Computed values

Q: What does r²SCAN+rVV10 give for MgCd4Te5 in I-4m2?
A: The Cd 4d orbital occupancy per atom is 10, the occupied Cd 4d band center relative to the valence band maximum is -8.21 eV, the Te 5s orbital occupancy per atom is 1.9, the occupied Te 5s band center relative to the valence band maximum is -10.65 eV, the Te 5p orbital occupancy per atom is 5.1 and the occupied Te 5p band center relative to the valence band maximum is -1.88 eV.